Calculated properties

* trigonal VZr2Se3Te3 (P3m1, no. 156): PBE+D3(BJ) density of states within about 0.2 eV of the Fermi level 0.466 states/eV per atom, spin polarisation near the Fermi level 43.54 %, largest spin moment on one atom 1.279 μB